DFT results

Crystal	Symmetry	Method	Remark	Mixing enthalpy with respect to C2/m Sb₄As₂Se₃ and C2/m Sb₄As₂S₃ [meV per atom]
Sb₄As₂Se₂S	C2/m	DFT (LDA)	doubtful: it includes the strain energy of another functional's geometry	-3.807